First-principles data

formula  symmetry  theory  E_f [eV atom⁻¹]
CuAlSn  F-43m  PET-OMat-S (machine-learned potential)  -0.05